Calculated properties

Fe3 Ir2 (C2/m), dilute Os impurity; DFT-r2SCAN; solution energy of Os: 0.36 eV; E<sub>sol</sub>(Os) at the solubility limit: 0.36 eV; change in crystal volume on incorporating a single osmium impurity: 2.4 Å³
Hf5 N8 Sc3 (R-3m), dilute Os impurity; DFT-r2SCAN; solution energy of Os: 3.31 eV; E<sub>sol</sub>(Os) at the solubility limit: 3.31 eV; change in crystal volume on incorporating a single osmium impurity: -3.9 Å³